Ta(NtBu)(NEt2)3 adsorbed on chlorinated monoclinic HfO2(-111), with 2.3 terminal Cl and 6.9 bridging Cl per nm² (molecular adsorption, coverage 0.57 nm⁻²) was studied in r²SCAN+rVV10, where its shortest nonbonded distance from H of the adsorbed species to Cl of the substrate surface equals 2.71 Å and its largest change in tantalum-nitrogen bond length on adsorption equals -0.011 Å.